DFT results

## YZnSbS (R-3m)
HSE06+D3(BJ) results
remark: doubtful
electron effective mass: 0.13 m_e